1. Ag3In6Sr2 (space group P-62m), (10-10) surface plane, 7.3 Å film: PBEsol E_vac − EF 3.46 eV
2. C11b AlCr2, chromium-site lutetium, 1 in 18: r2SCAN a 2.984 Å, unit-cell parameter c 8.682 Å, average bond length at the dopant site (4 nearest neighbors) 2.564 Å, relative change in volume per atom 4.330 %